CaBiO2I(100) surface in I4mm, 8.0 Å thick film by HISS+SOC → valence band maximum below the vacuum level 6.03 eV
Ra2GeO4 in I4/mmm, (100) surface, 10.1 Å film by r²SCAN+D3(BJ) → valence band maximum below the vacuum level 3.25 eV
ScBi2AlO6(010) surface in P21/c, 11.2 Å thick film by hybrid DFT (HSE06) → valence band maximum below the vacuum level 6.09 eV
HgAsP(11-20) surface in R3m, 8.7 Å thick film by HISS+SOC → valence band maximum below the vacuum level 4.91 eV
Mg2ZnO3(001) surface in P4/nmm, 12.7 Å thick film by HSE12s → valence band maximum below the vacuum level 5.88 eV
YSc2N3(100) surface in P4/nmm, 9.8 Å thick film by hybrid DFT (HSE06) → valence band maximum below the vacuum level 3.53 eV
RbSb2(110) surface in C2/m, 8.0 Å thick film by mBEEF → valence band maximum below the vacuum level 3.38 eV
CdSnWO6(100) surface in P42nm, 4.8 Å thick film by hybrid DFT (HSE06) → valence band maximum below the vacuum level 8.36 eV
MgF2(010) surface in Pbcn, 8.3 Å thick film by DFT (PBEsol) → valence band maximum below the vacuum level 8.61 eV
Sb3AsS6, neutral As_Sb defect (3-fold site) in a sheet, 40-atom supercell by MS-B86bl (remark: doubtful) → valence band maximum below the vacuum level 5.37 eV
Sb2SSe2 in R3m, sheet, 1 layer by HSE03 (remark: doubtful) → valence band maximum below the vacuum level 6.08 eV
Sr2V2O7(110) surface in C2/m, 17.6 Å thick film by hybrid DFT (HSE06) → valence band maximum below the vacuum level 7.26 eV
UO2F2 in R-3m, sheet, 1 layer by HSE06+D3(BJ) → valence band maximum below the vacuum level 10.36 eV
double perovskite Ca2FeOsO6 in P21/c, (010) surface, 5.5 Å film by hybrid DFT (HSE06) (remark: doubtful) → valence band maximum below the vacuum level 5.82 eV
MgCN2, (11-20) film, approx. thickness 8 Å, Ba instead of the outermost Mg by hybrid DFT (HSE06) → valence band maximum below the vacuum level 3.17 eV
HfSn2S4Se2 in C2/m, sheet, 2 layers by r²SCAN+rVV10 → valence band maximum below the vacuum level 6.35 eV
Ba2Zr3O8(110) surface in C2/m, 5.7 Å thick film by SG4 → valence band maximum below the vacuum level 4.85 eV
Sr2CuO2Br(11-20) surface in R-3m, 6.0 Å thick film by PBEsol+U+D3 → valence band maximum below the vacuum level 3.19 eV
ZrGeO4 in I41/amd, (110) surface, 11.9 Å film by AM05 → valence band maximum below the vacuum level 7.48 eV
ordered InCl0.6I0.4(100) surface in C2/m, 19.0 Å thick film by WC → valence band maximum below the vacuum level 5.05 eV
Ag2ZnSiS4 in Pmn21, (110) surface, 10.0 Å film by DFT (r2SCAN) → valence band maximum below the vacuum level 5.79 eV
BeZn3SeTe3(010) surface in Cm, 8.3 Å thick film by HISS → valence band maximum below the vacuum level 6.17 eV
In2S3(010) surface in P21/m, 13.6 Å thick film by DFT (r2SCAN) → valence band maximum below the vacuum level 6.11 eV
K2Na2ThO4(001) surface in C2/m, 7.1 Å thick film by r²SCAN+D3(BJ)-ATM → valence band maximum below the vacuum level 2.76 eV
Sr2CdO3(100) surface in Immm, 10.6 Å thick film by rVV10 → valence band maximum below the vacuum level 3.86 eV
ordered In0.4Al0.6P(11-20) surface in R3m, 6.0 Å thick film by DFT (r2SCAN) → valence band maximum below the vacuum level 5.69 eV
Rb2AuCuTe2, (100) film, film thickness ~8 Å, plane indexed on the ordered lattice, K replacing the outermost Rb atoms by DFT (PBEsol) → valence band maximum below the vacuum level 3.76 eV
LaY4As5 in C2/m, (100) surface, 11.9 Å film by hybrid DFT (HSE06) (remark: doubtful: this k-mesh is coarse for a metal) → valence band maximum below the vacuum level 4.23 eV
ordered In0.8Ga0.2P(100) surface in I-4m2, 4.1 Å thick film by r²SCAN+D3(BJ) → valence band maximum below the vacuum level 5.54 eV
ordered AlP0.8Sb0.2(100) surface in I-4, 17.7 Å thick film by DFT (r2SCAN) → valence band maximum below the vacuum level 5.19 eV
AuAsO3(100) surface in C2/m, 9.7 Å thick film by HISS+SOC → valence band maximum below the vacuum level 6.43 eV
BiSeI in P21/m, sheet, 3 layers by HSE12 → valence band maximum below the vacuum level 6.66 eV; vs measured: BiSeI (Pnma): ionisation energy 6.3 eV (approximate, BiOI contamination on sample surface)